compound, case, method, remark, "reaction energy per molecule (from the uncoated surface and the gas, negative if favourable) [eV]", work function of the uncoated surface [eV]
adsorbate-free Pt(111) surface, "ordered monolayer of the alcohol C18H38O (R-OH → RO* + ½ H2, R = octadecyl), Γ = 3.75 molecules nm⁻², 1/cell", r2SCAN+rVV10 on rev-vdW-DF2 geometries, not checked against measurements, -1.24, 5.84